Simulation summary

According to hybrid DFT (HSE06), a Fe substitutional on Ti (Fe_Ti) in rutile TiO₂ (charge 0, spin 2, about D2h symmetry, nucleus: Fe with 6 O at 1.87 to 2.06 Å, part of the defect and with the most spin) (remark: transition-metal guests' couplings missed their lab check; the orbital term is left out, and may be large) has a principal value of A(⁵⁷Fe) closest to zero of -7.92 MHz, a ⁵⁷Fe hyperfine principal value of intermediate magnitude of -17.9 MHz, a principal ⁵⁷Fe hyperfine coupling constant of largest magnitude of -18.3 MHz and a core contribution to A_iso(⁵⁷Fe) of -31.1 MHz.